Simulation summary

the aqueous cleavage of the Si-Si bond of SiH3-SiH3 (a cluster model of silicon) by water (helped by H3PO4) (3 further explicit waters, etchant at 1 mol/L, direct path with no adduct) was studied in PBE0-D3(BJ)/SMD//B3LYP-D4 (remark: this method missed its lab check; the change with temperature is unreliable), where its log10 of the per-bond transition state theory rate in s⁻¹ at 80 °C in 1 M etchant equals -9.1 and its log10 of the per-bond transition state theory rate in s⁻¹ at 160 °C in 1 M etchant equals -6.7.
OH⁻-mediated Si–N bond scission in the SiCN model cluster Si(NH₂)₃-N(CH₃)SiH₃ in water (associative pathway, 3 additional explicit waters, etchant concentration 1 mol/L) was studied in r2SCAN-D4/SMD//B3LYP-D4 (remark: this method missed its lab check; the change with temperature is unreliable; ωB97M-V's Si-N barriers are far below those from measured etch rates), where its log10 of the per-bond transition state theory rate in s⁻¹ at 80 °C in 1 M etchant equals 2.1.